formula; space group; system; theory; bonds cut per unit area of the cleavage plane [per nm²]; longitudinal elastic constant normal to the plane [GPa]
RuSi (ruthenium monosilicide); Pm-3m; cleavage along the (110) plane, separated between two adjacent mixed Ru–Si layers, originally 2.06 Å apart; r²SCAN; 66.7; 419